r2SCAN meta-GGA run on Ga1 In3 P3 Sb1 (Pm, #6) (remark: without LO-TO splitting) finished: top zone-centre optical mode = 325 1/cm
HSE06 hybrid DFT run on Ga1 Ni1 V4 (Cmmm, #65) (remark: without LO-TO splitting) finished: top zone-centre optical mode = 303 1/cm
PET-OMAD-S (machine-learned potential) run on Ca1 Ga2 Ru1 (P4/mmm, #123) (remark: without LO-TO splitting) finished: top zone-centre optical mode = 217 1/cm
rVV10 run on Mo3 Se8 W1 (P6̄m2, #187) (remark: without LO-TO splitting) finished: top zone-centre optical mode = 331 1/cm
DFT (PBEsol) run on As3 Ga1 In5 P1 Sb2 (P1, #1), under biaxial strain of +2.4% in the (010) plane, other dimensions fixed (remark: without LO-TO splitting) finished: top zone-centre optical mode = 280 1/cm
HSE06 hybrid DFT run on In1 Rb1 Se1 (Cmcm, #63) (remark: without LO-TO splitting) finished: top zone-centre optical mode = 183 1/cm
PET-OMat-S (machine-learned potential) run on MoIr5 (Cmmm), at 8 GPa (remark: without LO-TO splitting) finished: top zone-centre optical mode = 239 1/cm
DFT (PBEsol) run on Hf1 Hg1 Pd1 (P4/nmm, #129) (remark: without LO-TO splitting) finished: top zone-centre optical mode = 171 1/cm
PET-OMat-S (machine-learned potential) run on C1 Ge1 Si4 (Cm, #8) (remark: without LO-TO splitting) finished: top zone-centre optical mode = 711 1/cm
PET-OMat-S (machine-learned potential) run on C4 Hf1 Nb2 Ta1 (P3m1, #156) (remark: without LO-TO splitting) finished: top zone-centre optical mode = 601 1/cm
DFT (PBEsol) run on Sr1 Y1 Zn1 (P4/nmm, #129) (remark: without LO-TO splitting) finished: top zone-centre optical mode = 150 1/cm
DFT (PBEsol) run on half-Heusler AuCaBi (remark: without LO-TO splitting) finished: top zone-centre optical mode = 178 1/cm
DFT (PBEsol) run on Sr2SeTe (P4/mmm) (remark: without LO-TO splitting) finished: top zone-centre optical mode = 154 1/cm
DFT (PBEsol) run on Lu4Au3Li (P4/mmm) (remark: without LO-TO splitting) finished: top zone-centre optical mode = 346 1/cm
CHGNet 0.3.0 (machine-learned potential) run on Hg4 Mg1 S4 Se1 (R3m, #160), +0.8% (0001) biaxial strain (remark: without LO-TO splitting) finished: top zone-centre optical mode = 301 1/cm
r2SCAN meta-GGA run on hcp Au (P63/mmc) (remark: without LO-TO splitting) finished: top zone-centre optical mode = 134 1/cm
DFT (PBEsol) run on AgCs2AlF6 (Fm-3m) (remark: without LO-TO splitting) finished: top zone-centre optical mode = 524 1/cm
HSE06 hybrid DFT run on ZrPd3 (Pm-3m), on the lattice of TiPd3 (remark: without LO-TO splitting) finished: top zone-centre optical mode = 241 1/cm
PET-OMat-S (machine-learned potential) run on CdHg3TeSe3 (Cm) (remark: without LO-TO splitting) finished: top zone-centre optical mode = 165 1/cm
MACE-MPA-0 (machine-learned potential) run on SrRu2S4O2 (C2), +2% biaxial strain in the (001) plane, other dimensions held (remark: doubtful: it relaxed to a cell whose proportions differ from the given one's by over 8%; without LO-TO splitting) finished: top zone-centre optical mode = 426 1/cm
HSE06+D3 run on In2Te2BrI (Cm) (remark: without LO-TO splitting) finished: top zone-centre optical mode = 240 1/cm
optB88-vdW run on Ba2 Bi1 Li2 Sb1 (P6̄m2, #187) (remark: without LO-TO splitting) finished: top zone-centre optical mode = 319 1/cm
r2SCAN meta-GGA run on InPS2Se2 (C2) (remark: without LO-TO splitting) finished: top zone-centre optical mode = 540 1/cm
DFT-LDA run on Au1 Ca1 Cu1 La1 (F4̄3m, #216) (remark: without LO-TO splitting) finished: top zone-centre optical mode = 179 1/cm
r2SCAN meta-GGA run on Pb1 Si5 (C2/m, #12), +2.4% (001) biaxial strain (remark: without LO-TO splitting) finished: top zone-centre optical mode = 486 1/cm
CHGNet 0.3.0 (machine-learned potential) run on Cd3 S2 Se1 (Immm, #71) (remark: without LO-TO splitting) finished: top zone-centre optical mode = 184 1/cm
DFT (PBEsol) run on antiperovskite Sr₃SnO, +2.4% (001) biaxial strain (remark: without LO-TO splitting) finished: top zone-centre optical mode = 267 1/cm
r2SCAN meta-GGA run on Ba3 Ca1 (Cmmm, #65) (remark: without LO-TO splitting) finished: top zone-centre optical mode = 112 1/cm
DFT (PBEsol) run on As1 Ir1 Sr1 (P6₃/mmc, #194) (remark: without LO-TO splitting) finished: top zone-centre optical mode = 248 1/cm
DFT (PBEsol) run on C2 Nb2 Ti1 (Immm, #71) (remark: without LO-TO splitting) finished: top zone-centre optical mode = 655 1/cm
DFT (PBEsol) run on Cl6 Rb2 Ti1 (P3̄m1, #164), lattice parameters set to Cs₂TiCl₆ values (remark: without LO-TO splitting) finished: top zone-centre optical mode = 316 1/cm
DFT (PBEsol) run on Al3 Cu1 Ni1 Pt1 (P4mm, #99) (remark: without LO-TO splitting) finished: top zone-centre optical mode = 367 1/cm